GGA-PBEsol gives MnFe<sub>3</sub> (R-3m) (ε_[0001] = -1.2%, uniaxial) a unit-cell parameter a of 7.909 Å, a unit cell dimension c of 2.361 Å, a mass density of 8.667 g/cm3, an average distance from each atom to its closest neighbor of 2.361 Å, a min. Fe–1NN distance of 2.361 Å and a longest Fe bond length in the first coordination shell of 2.415 Å.